DFT results

Q: What does EAM (force field) give for Fe3Ni5Pt2 in C2/m, #12 ((001) in-plane biaxial strain of +4.5%)?
A: The elastic strain energy is 10.00 meV atom⁻¹ and the average in-plane stress (tensile positive) is 0.262 GPa.

Q: What does GGA-PBEsol give for β-quartz silica (uniaxial [0001] strain of +2%, laterally clamped)?
A: The elastic strain energy is 3.241 meV atom⁻¹ and the uniaxial stress (+ tensile, − compressive) is 3.855 GPa.

Q: What does MACE-MPA-0 (machine-learned potential) give for LaOS in Cmce, #64 (ε_[100] = +1.5%, uniaxial)?
A: The elastic strain energy is 1.219 meV atom⁻¹ and the uniaxial stress (+ tensile, − compressive) is 1.371 GPa.

Q: What does SevenNet-0 (machine-learned potential) give for GeHf2O8Ti in Cm, #8 (+1% biaxial strain parallel to (001), zero out-of-plane strain)?
A: The elastic strain energy is 2.940 meV atom⁻¹ and the average in-plane stress (tensile positive) is 3.464 GPa.

Q: What does PET-MAD-S 1.6 (machine-learned potential) give for CaO9Pb2Ta3 in P4/mmm, #123 ((001) in-plane biaxial strain of -0.5%)?
A: The elastic strain energy is 0.829 meV atom⁻¹ and the average in-plane stress (tensile positive) is -2.042 GPa.

Q: What does PET-OMat-S (machine-learned potential) give for B2Fe5Si in I4/mcm, #140 ((001) in-plane biaxial strain of -0.8%)?
A: The elastic strain energy is 1.286 meV atom⁻¹ and the average in-plane stress (tensile positive) is -2.678 GPa.

Task: estimate the GGA-PBEsol result for LuNbO8Si2 in I-4m2, #119 ((001) in-plane biaxial strain of -1.5%).
Answer: elastic strain energy 6.640 meV atom⁻¹ and average in-plane stress (tensile positive) -6.388 GPa

Q: What does MACE-MPA-0 (machine-learned potential) give for rock-salt yttrium monoselenide in Fm-3m, #225 ((001) in-plane biaxial strain of -1.2%)?
A: The elastic strain energy is 4.595 meV atom⁻¹ and the average in-plane stress (tensile positive) is -2.630 GPa.